Simulation summary

| crystal | symmetry | case | method | atomic volume [Å^3/atom] |
|---|---|---|---|---|
| ordered Cs$_{0.5}$Rb$_{0.5}$CuF$_3$ | I422, no. 97 | 4 GPa | r2SCAN+SOC | 14 |